Computed values

ordered Hf$_{0.25}$Ti$_{0.75}$Sn$_2$ in P422
functional: PET-OMat-S (machine-learned potential)
remark: doubtful: the cell and its end members may not have kept one structure
mixing enthalpy with respect to I4/mcm HfSn$_2$ and I4/mcm TiSn$_2$: 2.693 meV per atom

Hf3TiSn8 in P422
functional: r2SCAN+D3(BJ)-ATM
remark: doubtful: the cell and its end members may not have kept one structure
mixing enthalpy with respect to I4/mcm HfSn$_2$ and I4/mcm TiSn$_2$: 3.990 meV per atom